Computed values

When trigonal NiHfSe₂ (P3m1) is calculated with r²SCAN+rVV10, the crystal density is 8.61 g/cm^3, the energy relative to competing phases is 131 meV/atom and the crystal binding energy relative to isolated atoms is 5.28 eV per atom.
We ran DFT (PBEsol) on rhombohedral RbNa₂TbCl₆ (R3) and found that its crystal density is 2.97 g/cm^3.
When K2LiTlF6 (Fm-3m) is calculated with DFT (r2SCAN), the crystal density is 4.61 g/cm^3, the energy relative to competing phases is 25 meV/atom and the crystal binding energy relative to isolated atoms is 3.75 eV per atom.
We ran DFT (r2SCAN) on rhombohedral Y₂SiI (R-3m) and found that its crystal density is 4.82 g/cm^3, its energy relative to competing phases is 59 meV/atom, its crystal binding energy relative to isolated atoms is 4.60 eV per atom and its total DOS at the Fermi energy is 0.47 per eV per atom.
Measurements on NaVO3 (β, metamunirite, Pnma) find a density of 2.92 g/cm³ (calculated from unit cell, X-ray). When monoclinic NaVO₃ (P2₁/m) is calculated with DFT (r2SCAN), the crystal density is 2.80 g/cm^3, the energy relative to competing phases is 18 meV/atom and the crystal binding energy relative to isolated atoms is 5.34 eV per atom.
When NaBe4P3 (R-3m) is calculated with r²SCAN+rVV10, the crystal density is 2.21 g/cm^3, the energy relative to competing phases is 25 meV/atom and the crystal binding energy relative to isolated atoms is 3.84 eV per atom.
We ran DFT (r2SCAN) on monoclinic KNaZnO₂ (C2/m) and found that its crystal density is 3.57 g/cm^3, its energy relative to competing phases is 28 meV/atom and its crystal binding energy relative to isolated atoms is 3.31 eV per atom.
We ran r²SCAN+rVV10 on In2GaAlSe6 (Pm) and found that its crystal density is 5.22 g/cm^3, its energy relative to competing phases is 26 meV/atom and its crystal binding energy relative to isolated atoms is 3.57 eV per atom.
When cubic Mg₅Pd₄As₃ (P-43m) is calculated with DFT (r2SCAN), the crystal density is 5.69 g/cm^3, the energy relative to competing phases is 179 meV/atom, the crystal binding energy relative to isolated atoms is 3.32 eV per atom and the total DOS at the Fermi energy is 0.48 per eV per atom.
We ran DFT (r2SCAN) on ZrAs2 (P4/nmm) and found that its crystal density is 6.92 g/cm^3, its energy relative to competing phases is 25 meV/atom, its crystal binding energy relative to isolated atoms is 4.74 eV per atom and its total DOS at the Fermi energy is 0.33 per eV per atom.
When cubic Na₂PdPt (Fm-3m) is calculated with DFT (LDA), the crystal density is 8.92 g/cm^3 and the total DOS at the Fermi energy is 0.44 per eV per atom.
We ran r²SCAN+rVV10 on tetragonal BaMgBiCl (P4/nmm) and found that its crystal density is 5.43 g/cm^3, its energy relative to competing phases is -3 meV/atom and its crystal binding energy relative to isolated atoms is 3.61 eV per atom.
We ran optB86b-vdW on orthorhombic Os₃O₃Br₄Cl₂ (Immm) and found that its crystal density is 6.92 g/cm^3 and its energy relative to competing phases is 6 meV/atom.
We ran DFT (r2SCAN) on Cu2Be (I4/mmm) and found that its crystal density is 7.41 g/cm^3, its energy relative to competing phases is 6 meV/atom, its crystal binding energy relative to isolated atoms is 3.93 eV per atom and its total DOS at the Fermi energy is 0.24 per eV per atom.
Experiment gives VBe2 (P63/mmc) a density of 3.8 g/cm³. When C14 VBe₂ (P6₃/mmc) is calculated with DFT (r2SCAN), the crystal density is 3.94 g/cm^3, the energy relative to competing phases is -56 meV/atom, the crystal binding energy relative to isolated atoms is 4.34 eV per atom and the total DOS at the Fermi energy is 0.53 per eV per atom.
When hexagonal AgB₂ (P6/mmm) is calculated with DFT (r2SCAN), the crystal density is 6.73 g/cm^3, the energy relative to competing phases is 519 meV/atom, the crystal binding energy relative to isolated atoms is 4.56 eV per atom and the total DOS at the Fermi energy is 0.27 per eV per atom.